DFT results

transition-state theory on HSE06//r²SCAN+rVV10 with r²SCAN+rVV10's prefactor predicts that a single Sb atom adsorbed on bare Si(100) in the p(2×2) asymmetric-dimer reconstruction (remark: the same calculation in r2SCAN+rVV10 missed its lab check on barriers; the adatom is metastable, as it's lower once it enters or rearranges the surface; probably depends on the cell's size) has an adatom hop rate per path along the second-easiest diffusion direction at 25 °C of 8.5e-11 s⁻¹, an adatom hop rate per path along the second-easiest diffusion direction at 100 °C of 2.4e-06 s⁻¹, an adatom hop rate per path along the second-easiest diffusion direction at 250 °C of 0.29 s⁻¹ and an adatom hop rate per path along the second-easiest diffusion direction at 400 °C of 190 s⁻¹.